Computed values

detailed balance with unit sticking on RPBE//rev-vdW-DF2 gives SiI₄* on Si-terminated TiSi(210) (cell axes b < c < a) (remark: the same calculation in rev-vdW-DF2 missed its lab check on binding energies; an adsorbate has partly split; some starts fell apart, so it may be short-lived) a log10 of the desorption rate constant in s⁻¹ (200 °C) of 8.4, a log10 of the desorption rate constant in s⁻¹ (300 °C) of 9.7 and a log10 of the desorption rate constant in s⁻¹ (400 °C) of 10.6.

detailed balance with unit sticking on RPBE//rev-vdW-DF2 gives Mo(110) with adsorbed Al(CH₃)F₂ (remark: the same calculation in rev-vdW-DF2 missed its lab check on binding energies; some starts fell apart, so it may be short-lived) a log10 of the desorption rate constant in s⁻¹ (200 °C) of 6.2, a log10 of the desorption rate constant in s⁻¹ (300 °C) of 8.1 and a log10 of the desorption rate constant in s⁻¹ (400 °C) of 9.3.

detailed balance with unit sticking on rev-vdW-DF2 predicts that SiCl₃CH₃* on Si-terminated CoSi₂(111) (remark: this method missed its lab check on binding energies) has a log10 of the desorption rate constant in s⁻¹ (200 °C) of 12.3, a log10 of the desorption rate constant in s⁻¹ (300 °C) of 12.9 and a log10 of the desorption rate constant in s⁻¹ (400 °C) of 13.2.

detailed balance with unit sticking on RPBE//rev-vdW-DF2 predicts that CH3NC(CH3)NCH2 adsorbed on Co/Si-terminated CoSi(100) (remark: the same calculation in rev-vdW-DF2 missed its lab check on binding energies) has a log10 of the desorption rate constant in s⁻¹ (200 °C) of 0.9, a log10 of the desorption rate constant in s⁻¹ (300 °C) of 4.1 and a log10 of the desorption rate constant in s⁻¹ (400 °C) of 6.3.

detailed balance with unit sticking on r2SCAN+rVV10//rev-vdW-DF2 predicts that TiBr₃ on N/Ti-terminated TiN(100) (remark: the same calculation in rev-vdW-DF2 missed its lab check on binding energies) has a log10 of the desorption rate constant in s⁻¹ (200 °C) of -20.0, a log10 of the desorption rate constant in s⁻¹ (300 °C) of -13.5 and a log10 of the desorption rate constant in s⁻¹ (400 °C) of -8.9.

detailed balance with unit sticking on rev-vdW-DF2 gives N₂/MoSi₂(110) (tetragonal phase, Mo/Si-terminated) (remark: this method missed its lab check on binding energies) a log10 of the desorption rate constant in s⁻¹ (200 °C) of 5.2, a log10 of the desorption rate constant in s⁻¹ (300 °C) of 6.9 and a log10 of the desorption rate constant in s⁻¹ (400 °C) of 8.1.

detailed balance with unit sticking on optB88-vdW//rev-vdW-DF2 gives Si₂H₆ adsorbed on C54-TiSi₂(111) with Si termination (remark: the same calculation in rev-vdW-DF2 missed its lab check on binding energies; some starts fell apart, so it may be short-lived) a log10 of the desorption rate constant in s⁻¹ (200 °C) of 10.7, a log10 of the desorption rate constant in s⁻¹ (300 °C) of 11.6 and a log10 of the desorption rate constant in s⁻¹ (400 °C) of 12.2.

detailed balance with unit sticking on rev-vdW-DF2 predicts that RuO₄* on Al-terminated RuAl(100) (remark: this method missed its lab check on binding energies; the surface itself rearranges) has a log10 of the desorption rate constant in s⁻¹ (200 °C) of -65.1, a log10 of the desorption rate constant in s⁻¹ (300 °C) of -50.6 and a log10 of the desorption rate constant in s⁻¹ (400 °C) of -40.4.

detailed balance with unit sticking on optB88-vdW//rev-vdW-DF2 gives RhF₆ on Al/Rh-terminated RhAl(110) (remark: the same calculation in rev-vdW-DF2 missed its lab check on binding energies; some starts fell apart, so it may be short-lived) a log10 of the desorption rate constant in s⁻¹ (200 °C) of -45.1, a log10 of the desorption rate constant in s⁻¹ (300 °C) of -34.6 and a log10 of the desorption rate constant in s⁻¹ (400 °C) of -27.2.

detailed balance with unit sticking on r2SCAN+rVV10//rev-vdW-DF2 gives AlH2Br adsorbed on Al-terminated γ-TiAl(110) (remark: the same calculation in rev-vdW-DF2 missed its lab check on binding energies; a bond is so stretched that an adsorbate may be little more than its pieces; the slab's lower magnetic state isn't used) a log10 of the desorption rate constant in s⁻¹ (200 °C) of -7.7, a log10 of the desorption rate constant in s⁻¹ (300 °C) of -3.4 and a log10 of the desorption rate constant in s⁻¹ (400 °C) of -0.4.

detailed balance with unit sticking on r2SCAN+rVV10//rev-vdW-DF2 predicts that SiH₂Cl₂* on Si-terminated NbSi₂(10-12) (remark: the same calculation in rev-vdW-DF2 missed its lab check on binding energies; some starts fell apart, so it may be short-lived) has a log10 of the desorption rate constant in s⁻¹ (200 °C) of 7.1, a log10 of the desorption rate constant in s⁻¹ (300 °C) of 8.8 and a log10 of the desorption rate constant in s⁻¹ (400 °C) of 9.9.

detailed balance with unit sticking on r2SCAN+rVV10//rev-vdW-DF2 gives CH₃CH₂NHCH₃ on Ni/Si-terminated NiSi(111) (remark: the same calculation in rev-vdW-DF2 missed its lab check on binding energies) a log10 of the desorption rate constant in s⁻¹ (200 °C) of -0.8, a log10 of the desorption rate constant in s⁻¹ (300 °C) of 2.3 and a log10 of the desorption rate constant in s⁻¹ (400 °C) of 4.5.

detailed balance with unit sticking on optB88-vdW//rev-vdW-DF2 predicts that chd adsorbed on Mo/N-terminated β-Mo2N(001) (chd: 1,3-cyclohexadiene) (remark: the same calculation in rev-vdW-DF2 missed its lab check on binding energies) has a log10 of the desorption rate constant in s⁻¹ (200 °C) of -9.7, a log10 of the desorption rate constant in s⁻¹ (300 °C) of -4.8 and a log10 of the desorption rate constant in s⁻¹ (400 °C) of -1.4.

detailed balance with unit sticking on optB88-vdW//rev-vdW-DF2 predicts that WOF adsorbed on W(110) (remark: the same calculation in rev-vdW-DF2 missed its lab check on binding energies) has a log10 of the desorption rate constant in s⁻¹ (200 °C) of -47.7, a log10 of the desorption rate constant in s⁻¹ (300 °C) of -36.2 and a log10 of the desorption rate constant in s⁻¹ (400 °C) of -28.2.

detailed balance with unit sticking on rev-vdW-DF2 gives the aluminum acetylacetonate species Al(acac)(CH₃)₂ on Rh(211) (acac: acetylacetonate) (remark: this method missed its lab check on binding energies; some starts fell apart, so it may be short-lived) a log10 of the desorption rate constant in s⁻¹ (200 °C) of -4.6, a log10 of the desorption rate constant in s⁻¹ (300 °C) of -0.5 and a log10 of the desorption rate constant in s⁻¹ (400 °C) of 2.4.

detailed balance with unit sticking on rev-vdW-DF2 predicts that C₂H₄ on the Si-terminated IrSi(011) surface (axes b < a < c) (remark: this method missed its lab check on binding energies) has a log10 of the desorption rate constant in s⁻¹ (200 °C) of 5.3, a log10 of the desorption rate constant in s⁻¹ (300 °C) of 7.4 and a log10 of the desorption rate constant in s⁻¹ (400 °C) of 8.8.

detailed balance with unit sticking on optB88-vdW//rev-vdW-DF2 gives SiH₃N(CH₃)₂ adsorbed on Ni-terminated δ-Ni₂Si(100) (axes b < a < c) (remark: the same calculation in rev-vdW-DF2 missed its lab check on binding energies; some starts fell apart, so it may be short-lived) a log10 of the desorption rate constant in s⁻¹ (200 °C) of -3.6, a log10 of the desorption rate constant in s⁻¹ (300 °C) of 0.3 and a log10 of the desorption rate constant in s⁻¹ (400 °C) of 3.0.

detailed balance with unit sticking on optB88-vdW//rev-vdW-DF2 predicts that MoO₂I₂* on Si-terminated Mo₅Si₃(110) (remark: the same calculation in rev-vdW-DF2 missed its lab check on binding energies) has a log10 of the desorption rate constant in s⁻¹ (200 °C) of -16.5, a log10 of the desorption rate constant in s⁻¹ (300 °C) of -10.4 and a log10 of the desorption rate constant in s⁻¹ (400 °C) of -6.1.

detailed balance with unit sticking on RPBE//rev-vdW-DF2 predicts that Ni(111) with adsorbed BH₂Cl (remark: the same calculation in rev-vdW-DF2 missed its lab check on binding energies) has a log10 of the desorption rate constant in s⁻¹ (200 °C) of 6.2, a log10 of the desorption rate constant in s⁻¹ (300 °C) of 8.1 and a log10 of the desorption rate constant in s⁻¹ (400 °C) of 9.4.

detailed balance with unit sticking on r2SCAN+rVV10//rev-vdW-DF2 gives CO2 adsorbed on Si-terminated PtSi(011) (axes b < a < c) (remark: the same calculation in rev-vdW-DF2 missed its lab check on binding energies) a log10 of the desorption rate constant in s⁻¹ (200 °C) of 8.7, a log10 of the desorption rate constant in s⁻¹ (300 °C) of 10.0 and a log10 of the desorption rate constant in s⁻¹ (400 °C) of 10.8.

detailed balance with unit sticking on RPBE//rev-vdW-DF2 predicts that CH₃CH(CH₃)NCCH₂* on Si-terminated NiSi₂(111) (remark: the same calculation in rev-vdW-DF2 missed its lab check on binding energies) has a log10 of the desorption rate constant in s⁻¹ (200 °C) of 10.2, a log10 of the desorption rate constant in s⁻¹ (300 °C) of 11.8 and a log10 of the desorption rate constant in s⁻¹ (400 °C) of 12.9.

detailed balance with unit sticking on optB88-vdW//rev-vdW-DF2 predicts that cyclo[C(CH3)CH2CH2CH2CH] adsorbed on Si-terminated ZrSi2(021) (axes c < a < b) (remark: the same calculation in rev-vdW-DF2 missed its lab check on binding energies) has a log10 of the desorption rate constant in s⁻¹ (200 °C) of 7.2, a log10 of the desorption rate constant in s⁻¹ (300 °C) of 9.1 and a log10 of the desorption rate constant in s⁻¹ (400 °C) of 10.3.

detailed balance with unit sticking on r2SCAN+rVV10//rev-vdW-DF2 predicts that RuI₃ adsorbed on Ru/Si-terminated CsCl-type RuSi(110) (remark: the same calculation in rev-vdW-DF2 missed its lab check on binding energies) has a log10 of the desorption rate constant in s⁻¹ (200 °C) of -37.8, a log10 of the desorption rate constant in s⁻¹ (300 °C) of -27.9 and a log10 of the desorption rate constant in s⁻¹ (400 °C) of -20.9.

detailed balance with unit sticking on rev-vdW-DF2 predicts that Pt(MeCp)(CH3)3 adsorbed on Pt(111) (remark: this method missed its lab check on binding energies) has a log10 of the desorption rate constant in s⁻¹ (200 °C) of 3.3, a log10 of the desorption rate constant in s⁻¹ (300 °C) of 6.0 and a log10 of the desorption rate constant in s⁻¹ (400 °C) of 7.8.

detailed balance with unit sticking on r2SCAN+rVV10//rev-vdW-DF2 gives Ir(111) with adsorbed H₂O (remark: the same calculation in rev-vdW-DF2 missed its lab check on binding energies) a log10 of the desorption rate constant in s⁻¹ (200 °C) of 8.2, a log10 of the desorption rate constant in s⁻¹ (300 °C) of 9.3 and a log10 of the desorption rate constant in s⁻¹ (400 °C) of 10.1.

detailed balance with unit sticking on r2SCAN+rVV10//rev-vdW-DF2 gives Ru(0001) with adsorbed PF₃ (remark: the same calculation in rev-vdW-DF2 missed its lab check on binding energies) a log10 of the desorption rate constant in s⁻¹ (200 °C) of -6.4, a log10 of the desorption rate constant in s⁻¹ (300 °C) of -2.5 and a log10 of the desorption rate constant in s⁻¹ (400 °C) of 0.3.

detailed balance with unit sticking on RPBE//rev-vdW-DF2 gives H2O adsorbed on Al-terminated θ-CuAl2(001) (remark: the same calculation in rev-vdW-DF2 missed its lab check on binding energies) a log10 of the desorption rate constant in s⁻¹ (200 °C) of 13.0, a log10 of the desorption rate constant in s⁻¹ (300 °C) of 13.4 and a log10 of the desorption rate constant in s⁻¹ (400 °C) of 13.6.

detailed balance with unit sticking on RPBE//rev-vdW-DF2 predicts that CH₂CCH₂ adsorbate on the silicon-terminated (112) face of tetragonal-phase WSi₂ (remark: the same calculation in rev-vdW-DF2 missed its lab check on binding energies) has a log10 of the desorption rate constant in s⁻¹ (200 °C) of 5.1, a log10 of the desorption rate constant in s⁻¹ (300 °C) of 7.3 and a log10 of the desorption rate constant in s⁻¹ (400 °C) of 8.8.

detailed balance with unit sticking on optB88-vdW//rev-vdW-DF2 gives C2H4 adsorbed on N-terminated ε-TaN(10-11) (remark: the same calculation in rev-vdW-DF2 missed its lab check on binding energies) a log10 of the desorption rate constant in s⁻¹ (200 °C) of -4.8, a log10 of the desorption rate constant in s⁻¹ (300 °C) of -1.1 and a log10 of the desorption rate constant in s⁻¹ (400 °C) of 1.5.

detailed balance with unit sticking on r2SCAN+rVV10//rev-vdW-DF2 gives C₂H₂* on Si-terminated HfSi(210) (cell axes b < c < a) (remark: the same calculation in rev-vdW-DF2 missed its lab check on binding energies) a log10 of the desorption rate constant in s⁻¹ (200 °C) of -9.7, a log10 of the desorption rate constant in s⁻¹ (300 °C) of -5.0 and a log10 of the desorption rate constant in s⁻¹ (400 °C) of -1.7.

detailed balance with unit sticking on r2SCAN+rVV10//rev-vdW-DF2 predicts that Al(dmap)I2 adsorbed on Al/Ni-terminated NiAl(110) (dmap: 1-dimethylamino-2-propoxide) (remark: the same calculation in rev-vdW-DF2 missed its lab check on binding energies; a bond is so stretched that an adsorbate may be little more than its pieces; some starts fell apart, so it may be short-lived) has a log10 of the desorption rate constant in s⁻¹ (200 °C) of -1.6, a log10 of the desorption rate constant in s⁻¹ (300 °C) of 1.9 and a log10 of the desorption rate constant in s⁻¹ (400 °C) of 4.4.

detailed balance with unit sticking on rev-vdW-DF2 gives Al(C₂H₅)₂Cl* on Al-terminated Al₃Ta(110) (remark: this method missed its lab check on binding energies; some starts fell apart, so it may be short-lived) a log10 of the desorption rate constant in s⁻¹ (200 °C) of 0.9, a log10 of the desorption rate constant in s⁻¹ (300 °C) of 3.9 and a log10 of the desorption rate constant in s⁻¹ (400 °C) of 6.0.